First-principles data

Within PBE+U, Eu2SmGa11 (No. 12) is found to have a formation energy from the elements of -0.42 eV atom⁻¹.